Calculated properties

LaPd$_{3}$Al$_{5}$ (Cmcm) by DFT-r2SCAN → optical dielectric constant (real part, 633 nm) -6.5, imaginary permittivity ε″ at 633 nm 12
Au5Zn (Cmmm) by DFT-r2SCAN → formation energy from the elements -0.09 eV per atom
Ta$_{3}$Mo$_{2}$Ir (Cmmm) by DFT-r2SCAN → average QTAIM atomic volume of Ta 14.3 Å^3, average QTAIM atomic volume of Mo 17.2 Å^3, average QTAIM atomic volume of Ir 21.2 Å^3
TlSrFe$_{2}$Cl$_{8}$ (C2/m) by r2SCAN+U+rVV10 → D(E$_{F}$) 0.70 per eV per atom